r2SCAN ΔSCF on r2SCAN+rVV10 geometries predicts that a Br atom (in Br4Ti; bonded to Ti, and to Mo of the surface; one of 2 alike) of reacted TiBr4 (split into Br2Ti (on Mo) and 2 × Br (on Mo)) on bare Mo(110) surface (coverage 0.89 per nm²) (remark: its lab check passed, but had no case like this; other products may be lower) has a BE(Br 3d5/2) relative to the Fermi edge with single-line experimental calibration of 69.35 eV.
r2SCAN ΔSCF on r2SCAN+rVV10 geometries predicts that a Br atom (in Br3Ti; bonded to Ti) of reacted TiBr4 (split into Br3Ti (on O and Ru) and Br (on Ru)) on Ru(0001) slab with an ordered (2×2) overlayer of O adatoms in threefold hcp positions (¼ monolayer) (coverage 0.99 per nm²) (remark: its lab check passed, but had no case like this; other products may be lower) has a BE(Br 3d5/2) relative to the Fermi edge with single-line experimental calibration of 68.20 eV.
RPBE ΔSCF on r2SCAN+rVV10 geometries predicts that a Br atom (bonded to 2 Ti of the surface) of adsorbed atomic Br on bare C54-TiSi2(001) (coverage 0.64 per nm²) (remark: its lab check passed, but had no case like this; the thin slab distorts; the surface is metastable, as it has a lower form; includes a rearrangement of the slab; a bond of the surface opens) has a BE(Br 3d5/2) relative to the Fermi edge with single-line experimental calibration of 69.16 eV.
PBEsol ΔSCF on r2SCAN+rVV10 geometries gives a Br atom (bonded to Zn of the surface; accepting 2 H bonds from S) of reacted HBr (split into Br (on Zn) and H (on S)) on zb-ZnS(110) with one H2S per outermost Zn, 1/3 dissociated into SH + H (coverage 0.82 per nm²) (remark: its lab check passed, but had no case like this; the surface is metastable, as it has a lower form; other products may be lower) a binding energy Eb of the bromine 3d5/2 level with respect to the vacuum level of the surface without adsorbates (calibrated to one measured line) of 73.34 eV.
r2SCAN ΔSCF on r2SCAN+rVV10 geometries gives a Br atom (bonded to Ti of the surface; accepting an H bond from O) of reacted HBr (split into Br (on Ti) and H (on O)) on chlorinated rutile TiO2(110), with 2.6 terminal Cl and 2.6 bridging Cl per nm² (coverage 0.87 per nm²) (remark: its lab check passed, but had no case like this; other products may be lower) a binding energy Eb of the bromine 3d5/2 level with respect to the vacuum level of the surface without adsorbates (calibrated to one measured line) of 74.41 eV.
PBEsol ΔSCF on r2SCAN+rVV10 geometries predicts that a Br atom (bonded to 3 Co of the surface; one of 3 alike) of reacted SiBr4 (split into BrSi (on Co) and 3 × Br (on Co)) on bare Co(0001) (coverage 1.19 per nm²) (remark: its lab check passed, but had no case like this; other products may be lower) has a BE(Br 3d5/2) relative to the Fermi edge with single-line experimental calibration of 68.99 eV.
RPBE ΔSCF on r2SCAN+rVV10 geometries predicts that a Br atom (in Br3Si; bonded to Si) of reacted SiBr4 (split into Br3Si (on Ti) and Br (on Ti)) on bare TiN(100) (coverage 0.86 per nm²) (remark: its lab check passed, but had no case like this; other products may be lower; a charge-transfer final state, so the main line may lie higher) has a BE(Br 3d5/2) relative to the Fermi edge with single-line experimental calibration of 69.78 eV.
RPBE ΔSCF on r2SCAN+rVV10 geometries predicts that a Br atom (bonded to H, and to 2 W of the surface) of intact adsorbed HBr on bare W(110) (coverage 0.88 per nm²) (remark: its lab check passed, but had no case like this; at best metastable, as a reacted form is lower) has a BE(Br 3d5/2) relative to the Fermi edge with single-line experimental calibration of 71.00 eV.